{"formula": "gaseous Ge(OH)2⁺", "case": "doublet, cation of: dihydroxogermanium", "xc": "ωB97X-D3(BJ)", "charge on the Ge atom from Hirshfeld population analysis (HPA) [e]": 0.90, "Hirshfeld charge on each OH ligand [e]": 0.05, "Hirshfeld spin on Ge": 0.58, "spin population on each coordinated hydroxide from Hirshfeld analysis": 0.21}
{"formula": "gaseous GeMe3(SiH3)⁺", "case": "doublet, cation of: trimethyl(silyl)germane", "xc": "ωB97X-D3(BJ)", "charge on the Ge atom from Hirshfeld population analysis (HPA) [e]": 0.48, "q_Hirshfeld per Me ligand [e]": 0.05, "Hirshfeld group charge q(silyl) [e]": 0.38, "Hirshfeld spin on Ge": 0.29, "Hirshfeld spin density on each methyl ligand": 0.06, "Hirshfeld ρ_spin(SiH₃)": 0.54}
{"formula": "gaseous GeMe3(SMe)⁺", "case": "doublet, cation of: (methanethiolato)trimethylgermane", "xc": "ωB97X-D3(BJ)", "charge on the Ge atom from Hirshfeld population analysis (HPA) [e]": 0.46, "q_Hirshfeld per Me ligand [e]": 0.02, "Hirshfeld charge on the methanethiolato ligand [e]": 0.49, "Hirshfeld spin on Ge": 0.02, "Hirshfeld spin density on each methyl ligand": 0.02, "Hirshfeld spin population on the methanethiolato ligand": 0.94}
{"formula": "gaseous GeCl3(SMe)⁻", "case": "doublet, anion of: trichloro(methanethiolato)germane", "xc": "ωB97X-D3(BJ)", "charge on the Ge atom from Hirshfeld population analysis (HPA) [e]": 0.21, "minimum Hirshfeld charge on a single Cl atom [e]": -0.35, "highest net charge on an individual chlorine atom from Hirshfeld population analysis [e]": -0.27, "Hirshfeld charge on the methanethiolato ligand [e]": -0.23, "Hirshfeld spin on Ge": 0.42, "min. Hirshfeld spin on one Cl atom": 0.07}
{"formula": "gaseous GeCl3(OCH2CF3)⁺", "case": "doublet, cation of: trichloro(2,2,2-trifluoroethoxy)germane", "xc": "ωB97X-D3(BJ)", "charge on the Ge atom from Hirshfeld population analysis (HPA) [e]": 0.53, "net charge on each Cl atom from Hirshfeld population analysis [e]": -0.01, "Hirshfeld charge on the 2,2,2-trifluoroethoxo ligand [e]": 0.49, "Hirshfeld spin on Ge": 0.01, "min. Hirshfeld spin on one Cl atom": 0.00, "most positive spin population of an individual chlorine atom from Hirshfeld analysis": 0.01}
{"formula": "gaseous GeCl3(OtBu)⁻", "case": "doublet, anion of: (tert-butoxy)trichlorogermane", "xc": "ωB97X-D3(BJ)", "charge on the Ge atom from Hirshfeld population analysis (HPA) [e]": 0.30, "minimum Hirshfeld charge on a single Cl atom [e]": -0.36, "highest net charge on an individual chlorine atom from Hirshfeld population analysis [e]": -0.26, "Hirshfeld charge of the tert-butoxy group [e]": -0.33, "Hirshfeld spin on Ge": 0.42, "min. Hirshfeld spin on one Cl atom": 0.08}
{"formula": "gaseous Ge(SH)4⁻", "case": "doublet, anion of: tetrakis(sulfanyl)germane", "xc": "ωB97X-D3(BJ)", "charge on the Ge atom from Hirshfeld population analysis (HPA) [e]": 0.11, "least positive Hirshfeld charge on one sulfanyl ligand [e]": -0.31, "most positive Hirshfeld charge on one sulfanyl ligand [e]": -0.24, "Hirshfeld spin on Ge": 0.37, "lowest Hirshfeld spin population on one sulfanyl ligand": 0.05, "highest Hirshfeld spin population on one sulfanyl ligand": 0.26}
{"formula": "gaseous GeHFCl2", "case": "name: dichlorofluorogermane", "xc": "ωB97X-D3(BJ)", "charge on the Ge atom from Hirshfeld population analysis (HPA) [e]": 0.48, "charge on the H atom from Hirshfeld population analysis (HPA) [e]": -0.01, "charge on the F atom from Hirshfeld population analysis (HPA) [e]": -0.23, "net charge on each Cl atom from Hirshfeld population analysis [e]": -0.12}
{"formula": "gaseous GeEt", "case": "name: ethylgermanium", "xc": "ωB97X-D3(BJ)", "charge on the Ge atom from Hirshfeld population analysis (HPA) [e]": 0.14, "ethyl group Hirshfeld charge q(Et) [e]": -0.14, "Hirshfeld spin on Ge": 0.90, "Hirshfeld spin density on the ethyl group": 0.11}
{"formula": "gaseous Ge(vinyl)", "case": "name: vinylgermanium", "xc": "ωB97X-D3(BJ)", "charge on the Ge atom from Hirshfeld population analysis (HPA) [e]": 0.15, "Hirshfeld charge of the vinyl ligand [e]": -0.15, "Hirshfeld spin on Ge": 0.87, "Hirshfeld spin population of the vinyl group": 0.13}
{"formula": "gaseous GeMe2(tBu)", "case": "name: (tert-butyl)dimethylgermanium", "xc": "ωB97X-D3(BJ)", "charge on the Ge atom from Hirshfeld population analysis (HPA) [e]": 0.27, "q_Hirshfeld per Me ligand [e]": -0.10, "net Hirshfeld charge on the tert-butyl fragment [e]": -0.08, "Hirshfeld spin on Ge": 0.72, "Hirshfeld spin density on each methyl ligand": 0.08, "Hirshfeld spin population on the tert-butyl ligand": 0.11}
{"formula": "gaseous Ge(NH2)⁺", "case": "singlet, cation of: amidogermanium", "xc": "ωB97X-D3(BJ)", "charge on the Ge atom from Hirshfeld population analysis (HPA) [e]": 0.88, "total Hirshfeld charge of the coordinated NH2 group [e]": 0.12}
{"formula": "gaseous GeH2(SiH3)⁺", "case": "singlet, cation of: dihydrido(silyl)germanium", "xc": "ωB97X-D3(BJ)", "charge on the Ge atom from Hirshfeld population analysis (HPA) [e]": 0.64, "stockholder (Hirshfeld) charge on each H atom attached solely to the central Ge [e]": 0.02, "Hirshfeld group charge q(silyl) [e]": 0.32}
{"formula": "gaseous GeCl3(OMe)⁺", "case": "doublet, cation of: trichloro(methoxy)germane", "xc": "ωB97X-D3(BJ)", "charge on the Ge atom from Hirshfeld population analysis (HPA) [e]": 0.54, "net charge on each Cl atom from Hirshfeld population analysis [e]": 0.02, "Hirshfeld charge on the methoxy ligand [e]": 0.42, "Hirshfeld spin on Ge": 0.01, "Hirshfeld spin density on each chlorine atom": 0.02, "Hirshfeld α − β electron population of the CH3O fragment": 0.96}
{"formula": "gaseous GeF2(OH)⁺", "case": "singlet, cation of: difluoro(hydroxo)germanium", "xc": "ωB97X-D3(BJ)", "charge on the Ge atom from Hirshfeld population analysis (HPA) [e]": 1.10, "net charge on each F atom from Hirshfeld population analysis [e]": -0.08, "OH group charge (Hirshfeld) [e]": 0.08}
{"formula": "gaseous Ge(vinyl)2⁻", "case": "doublet, anion of: divinylgermanium", "xc": "ωB97X-D3(BJ)", "charge on the Ge atom from Hirshfeld population analysis (HPA) [e]": -0.22, "Hirshfeld charge on each vinyl ligand [e]": -0.39, "Hirshfeld spin on Ge": 0.62, "Hirshfeld spin population on each vinyl ligand": 0.19}
{"formula": "gaseous GeF3(NH2)⁺", "case": "doublet, cation of: aminotrifluorogermane", "xc": "ωB97X-D3(BJ)", "charge on the Ge atom from Hirshfeld population analysis (HPA) [e]": 0.87, "net charge on each F atom from Hirshfeld population analysis [e]": -0.14, "total Hirshfeld charge of the coordinated NH2 group [e]": 0.55, "Hirshfeld spin on Ge": 0.04, "Hirshfeld spin density on each fluorine atom": 0.00, "Hirshfeld spin population of the amido group": 0.95}
{"formula": "gaseous GeMe(OMe)2", "case": "name: dimethoxo(methyl)germanium", "xc": "ωB97X-D3(BJ)", "charge on the Ge atom from Hirshfeld population analysis (HPA) [e]": 0.41, "Hirshfeld partial charge on the methyl (Me) ligand [e]": -0.03, "q_Hirshfeld per OCH₃ ligand [e]": -0.20, "Hirshfeld spin on Ge": 0.63, "sum of Hirshfeld atomic spin populations over the methyl ligand": 0.13, "ρ_spin(Hirshfeld) per OMe ligand": 0.12}
{"formula": "gaseous GeF3I⁻", "case": "doublet, anion of: trifluoroiodogermane", "xc": "ωB97X-D3(BJ)", "charge on the Ge atom from Hirshfeld population analysis (HPA) [e]": 0.32, "minimum Hirshfeld charge on a single F atom [e]": -0.32, "highest net charge on an individual fluorine atom from Hirshfeld population analysis [e]": -0.30, "charge on the I atom from Hirshfeld population analysis (HPA) [e]": -0.39, "Hirshfeld spin on Ge": 0.41, "min. Hirshfeld spin on one F atom": 0.04}
{"formula": "gaseous GeH2Et⁻", "case": "singlet, anion of: ethyldihydridogermanium", "xc": "ωB97X-D3(BJ)", "charge on the Ge atom from Hirshfeld population analysis (HPA) [e]": -0.33, "stockholder (Hirshfeld) charge on each H atom attached solely to the central Ge [e]": -0.16, "ethyl group Hirshfeld charge q(Et) [e]": -0.34}
{"formula": "gaseous GeEt2Cl2⁺", "case": "doublet, cation of: dichlorodiethylgermane", "xc": "ωB97X-D3(BJ)", "charge on the Ge atom from Hirshfeld population analysis (HPA) [e]": 0.50, "least positive Hirshfeld charge on one ethyl ligand [e]": 0.17, "most positive Hirshfeld charge on one ethyl ligand [e]": 0.39, "net charge on each Cl atom from Hirshfeld population analysis [e]": -0.03, "Hirshfeld spin on Ge": 0.16, "lowest Hirshfeld spin population on one ethyl ligand": 0.12}
{"formula": "gaseous GeCl3Br⁺", "case": "doublet, cation of: bromotrichlorogermane", "xc": "ωB97X-D3(BJ)", "charge on the Ge atom from Hirshfeld population analysis (HPA) [e]": 0.49, "minimum Hirshfeld charge on a single Cl atom [e]": 0.04, "highest net charge on an individual chlorine atom from Hirshfeld population analysis [e]": 0.11, "charge on the Br atom from Hirshfeld population analysis (HPA) [e]": 0.32, "Hirshfeld spin on Ge": 0.01, "min. Hirshfeld spin on one Cl atom": 0.00}
{"formula": "gaseous GeH3Et⁺", "case": "doublet, cation of: ethylgermane", "xc": "ωB97X-D3(BJ)", "charge on the Ge atom from Hirshfeld population analysis (HPA) [e]": 0.54, "stockholder (Hirshfeld) charge on each H atom attached solely to the central Ge [e]": 0.01, "ethyl group Hirshfeld charge q(Et) [e]": 0.43, "Hirshfeld spin on Ge": 0.27, "Hirshfeld spin population on each terminal H atom bonded to the central Ge": 0.02, "Hirshfeld spin density on the ethyl group": 0.68}
{"formula": "gaseous GeH3(NH2)", "case": "name: aminogermane", "xc": "ωB97X-D3(BJ)", "charge on the Ge atom from Hirshfeld population analysis (HPA) [e]": 0.33, "minimum q_Hirshfeld among terminal H ligands of the central Ge atom [e]": -0.07, "highest net Hirshfeld charge among H atoms bonded only to the central Ge [e]": -0.06, "total Hirshfeld charge of the coordinated NH2 group [e]": -0.13}
{"formula": "gaseous GeH2I⁺", "case": "singlet, cation of: iodogermyl radical", "xc": "ωB97X-D3(BJ)", "charge on the Ge atom from Hirshfeld population analysis (HPA) [e]": 0.65, "net charge on each H atom from Hirshfeld population analysis [e]": 0.04, "charge on the I atom from Hirshfeld population analysis (HPA) [e]": 0.27}
{"formula": "gaseous GeH3(OSiMe3)⁻", "case": "doublet, anion of: (trimethylsiloxy)germane", "xc": "ωB97X-D3(BJ)", "remark": "the ion is at best metastable", "charge on the Ge atom from Hirshfeld population analysis (HPA) [e]": 0.01, "minimum q_Hirshfeld among terminal H ligands of the central Ge atom [e]": -0.18, "highest net Hirshfeld charge among H atoms bonded only to the central Ge [e]": -0.13, "Hirshfeld charge on the trimethylsiloxo ligand [e]": -0.58, "Hirshfeld spin on Ge": 0.57, "minimum Hirshfeld spin population on a terminal H atom bonded to the central Ge": 0.01}